trigonal V₂Ag₆C (space group P3̄m1), (0001) face / r²SCAN / surface energy: 0.88 J/m2
tetragonal Cd₅OS₄ (space group I4̄m2), (101) face / r²SCAN / surface energy: 0.56 J/m2